Calculated properties

Q: What does GW (G0W0 from LDA) give for the lithium copper antimonide Li2CuSb (space group F-43m) ((001)-plane biaxial strain: +2%)?
A: The theoretical Eg is 0.61 eV.

Task: estimate the DFT (PBEsol) result for intermetallic Ru2CoPtAl4 (space group P4/mmm).
Answer: volume 13.0 Å^3/atom

Q: What does r2SCAN meta-GGA give for ordered Zr0.25Ti0.75GeSi (space group C2) (ε_[001] = +0.5%, uniaxial)?
A: The volume is 15.6 Å^3/atom.

Q: What does DFT (PBE) give for the hafnium niobium nitride HfNb5N6 (space group C2/m) (ε_[100] = +0.75%, uniaxial)?
A: The theoretical Eg is 0.00 eV.